the reaction NH* + O* → OH* + N* on Co(0001) by rev-vdW-DF2 => N–H distance in the transition state, breaking bond 1.32 Å, d_TS(H-O), forming bond 1.26 Å, absolute value of the transition-state imaginary frequency, frozen slab 1642 cm-1, Q_ads^TS (Bader, net) -1.47 e, zero-point energy contribution to the forward activation barrier -0.14 eV
reaction Ta(N(CH3)2)(NH)* → Ta(N(CH3)2)N* + H* on N-terminated ε-TaN(10-11) by rev-vdW-DF2 => N–H distance in the transition state, breaking bond 1.30 Å, absolute value of the transition-state imaginary frequency, frozen slab 1264 cm-1, Q_ads^TS (Bader, net) 0.24 e, zero-point energy contribution to the forward activation barrier -0.13 eV
conversion of adsorbed NH₃ and adsorbed iodine into adsorbed NH₂ and adsorbed HI on Co/Si-terminated CoSi(100) by rev-vdW-DF2 => N–H distance in the transition state, breaking bond 1.78 Å, d_TS(H-I), forming bond 1.72 Å, absolute value of the transition-state imaginary frequency, frozen slab 405 cm-1, Q_ads^TS (Bader, net) -0.55 e, zero-point energy contribution to the forward activation barrier -0.19 eV
the reaction CHNH* → HCN* + H* on Al/Ir-terminated IrAl(110) by rev-vdW-DF2 => N–H distance in the transition state, breaking bond 1.38 Å, absolute value of the transition-state imaginary frequency, frozen slab 1107 cm-1, Q_ads^TS (Bader, net) -0.69 e, zero-point energy contribution to the forward activation barrier -0.20 eV